{"compound": "Zn2AlNO2", "space_group": "Cmc21", "method": "r2SCAN", "minimum optical phonon frequency ω_min at the Γ point (imaginary modes negative) [cm-1]": 116.6, "mean electronic dielectric constant ε_∞": 4.125, "directionally averaged long-wavelength refractive index": 2.031}
{"compound": "Ba2AgAs", "space_group": "Fm-3m", "method": "PBEsol", "formation energy from the elements [eV per atom]": -0.7}
{"compound": "ScNiF6", "space_group": "R-3", "method": "HSE06", "remark": "without LO-TO splitting", "ω_max(Γ) [cm-1]": 650}
{"compound": "AuAgCl6", "space_group": "P312", "system": "+3.38% shear strain between [0001] and [1-100]", "method": "r2SCAN", "total energy per atom referenced to zero strain [meV per atom]": 0.700, "shearing stress [GPa]": 0.278}
{"compound": "CsAgTe", "space_group": "P63/mmc", "method": "r2SCAN", "formation energy from the elements [eV per atom]": -0.8}
{"compound": "AgCd2GaS4", "space_group": "I-42m", "method": "PBEsol", "remark": "doubtful", "mean electronic dielectric constant ε_∞": 6.913, "average κ_L at room temperature [W/(m·K)]": 3.189, "κ_lat ⊥ c at room temperature [W/(m·K)]": 3.282, "κ_l,avg (300 K, no isotope scattering) [W/(m·K)]": 3.225, "directionally averaged long-wavelength refractive index": 2.629}
{"compound": "V3Mo3Pd2", "space_group": "R32", "method": "HSE06", "remark": "without LO-TO splitting", "ω_max(Γ) [cm-1]": 248}
{"compound": "TlAlPAs", "space_group": "Cc", "method": "PBEsol", "formation energy from the elements [eV per atom]": -0.2}
{"compound": "Mg3ZnO4", "space_group": "Pmmm", "system": "at 4 GPa", "method": "WC", "calculated direct gap E_g,dir [eV]": 3.680}
{"compound": "CaAg5", "space_group": "F-43m", "method": "PBEsol", "formation energy from the elements [eV per atom]": -0.2}
{"compound": "RbAsTe2", "space_group": "R3m", "method": "LMBJ", "remark": "doubtful", "orientationally averaged effective hole mass (harmonic average) [mₑ]": 1.078}
{"compound": "Li7TaO6", "space_group": "R3", "system": "-2.4% uniaxial strain along [0001]", "method": "AM05", "atomic volume [Å^3/atom]": 9}
{"compound": "TaSiP", "space_group": "P4/nmm", "method": "HSEsol", "density of states within about 0.2 eV of the Fermi energy [states/eV per atom]": 0.175}
{"compound": "Ca6SiGeO2", "space_group": "Fm-3m", "method": "SevenNet-l3i5 (machine-learned potential)", "formation energy from the elements [eV per atom]": -1.5}
{"compound": "Ba2SrGa3", "space_group": "P-1", "method": "PBEsol", "polycrystalline shear modulus in the Voigt-Reuss-Hill approximation [GPa]": 10.58, "polycrystalline Young's modulus (Hill) [GPa]": 27.19, "highest phonon frequency at q = 0 for the cell used in the calculation [cm-1]": 223.7, "mixing enthalpy with respect to R-3m BaGa and R-3m SrGa [meV per atom]": 0.556, "VRH Poisson's ratio": 0.285, "speed of sound (longitudinal, polycrystalline) [km s⁻¹]": 2.819}
{"compound": "CoCu7", "space_group": "Fmmm", "method": "r2SCAN+rVV10", "total magnetic moment per atom [μB per atom]": 0.0}
{"compound": "CsAuZnSe2", "space_group": "Cmme", "method": "MACE-MPA-0 (machine-learned potential)", "formation energy from the elements [eV per atom]": -0.8}
{"compound": "InTeS", "space_group": "Cmcm", "system": "at 1.5 GPa", "method": "PET-OMAD-S (machine-learned potential)", "minimum optical phonon frequency ω_min at the Γ point (imaginary modes negative) [cm-1]": 41.82}
{"compound": "MgSiPAs", "space_group": "I212121", "method": "r2SCAN+D3(BJ)", "orientationally averaged effective hole mass (harmonic average) [mₑ]": 0.319}
{"compound": "Sr2LuAgF8", "space_group": "I4/mmm", "method": "PET-MAD-S 1.6+D3(BJ) (machine-learned potential)", "minimum optical phonon frequency ω_min at the Γ point (imaginary modes negative) [cm-1]": 92.71}
{"compound": "Mg2AlGaAs2O2", "space_group": "Pc", "method": "MACE-MPA-0 (machine-learned potential)", "atomic volume [Å^3/atom]": 17}
{"compound": "AgMgBi", "space_group": "F-43m", "system": "at 3 GPa", "method": "r2SCAN", "density of states within about 0.2 eV of the Fermi energy [states/eV per atom]": 0.163, "average band velocity magnitude at E_F [10⁵ m/s]": 8.436}
{"compound": "TiSiO4", "space_group": "P63mc", "method": "rigid-ion Morse (force field)", "atomic volume [Å^3/atom]": 20}
{"compound": "RhIn2", "space_group": "P4/mmm", "method": "PBEsol", "minimum optical phonon frequency ω_min at the Γ point (imaginary modes negative) [cm-1]": 85.08}